Computed values

With GGA-PBEsol, we obtain for Pt3ZnPbSb (P1, #1) a density of states within about 0.4 eV of the Fermi energy of 0.368 states/eV per atom and a relative energy E$_{rel}$ (reference: Amm2 ordering) of -6.246 meV per atom.
With HSEsol, we obtain for BaCaCuZn4Ge3 (P-4m2, no. 115) ((001) biaxial strain, ε = +3%) a density of states within about 0.4 eV of the Fermi energy of 0.279 states/eV per atom, an E$_{strain}$ of 8.844 meV per atom and an average in-plane normal stress (+ tensile, − compressive) of 2.223 GPa.
Calculations on TaMoWReSe$_8$ (Pmm2) with OFR2 yield a density of states within about 0.4 eV of the Fermi energy of 0.421 states/eV per atom.
With r²SCAN, we obtain for Hf5ZrMnZn5 (Imm2) a density of states within about 0.4 eV of the Fermi energy of 0.444 states/eV per atom.
Calculations on Zr3V2Se10 (C2/m) with r2SCAN+D3(BJ) yield a density of states within about 0.4 eV of the Fermi energy of 0.384 states/eV per atom, a spin polarization near the Fermi level of 64.58 % and a maximum atom-resolved spin moment of 1.465 Bohr magnetons.
Calculations on BaNb3O8 (P21/m) (on the lattice of BaV3O8) with BEEF-vdW yield a density of states within about 0.4 eV of the Fermi energy of 0.284 states/eV per atom.
Calculations on Fe2Ni3Ge (P-3m1) with r²SCAN yield a density of states within about 0.4 eV of the Fermi energy of 0.690 states/eV per atom, a spin polarization near the Fermi level of -49.28 % and a maximum atom-resolved spin moment of 2.948 Bohr magnetons.
With r²SCAN, we obtain for hafnium zirconium platinum germanide (HfZr$_2$Pt$_4$Ge$_4$) (Immm) (at 2 GPa) (remark: doubtful: the average over energy may be far from the value at the Fermi level itself, and can even change the other way) a density of states within about 0.4 eV of the Fermi energy of 0.304 states/eV per atom.
Calculations on intermetallic NiPtRu$_6$ (P4/nmm) with SG4 yield a density of states within about 0.4 eV of the Fermi energy of 1.156 states/eV per atom.
Calculations on Y3ZnGa2 (I4/mmm) (+1.5% biaxial strain in the (001) plane) with r²SCAN yield a density of states within about 0.4 eV of the Fermi energy of 0.529 states/eV per atom, an E$_{strain}$ of 2.748 meV per atom and an average in-plane normal stress (+ tensile, − compressive) of 1.453 GPa.
With r²SCAN, we obtain for chromium zirconium niobium nitride (CrZr$_2$NbN$_4$) (I-4m2) (spins ferromagnetic) a density of states within about 0.4 eV of the Fermi energy of 0.333 states/eV per atom, a spin polarization near the Fermi level of 16.71 % and a maximum atom-resolved spin moment of 3.088 Bohr magnetons.
Calculations on zinc copper oxide (Zn$_7$CuO$_8$) (P4/mmm) (-2% biaxial strain in the (110) plane) with r²SCAN yield a density of states within about 0.4 eV of the Fermi energy of 0.064 states/eV per atom, a spin polarization near the Fermi level of -80.98 %, a maximum atom-resolved spin moment of 0.649 Bohr magnetons, an E$_{strain}$ of 7.522 meV per atom and an average in-plane normal stress (+ tensile, − compressive) of -6.328 GPa.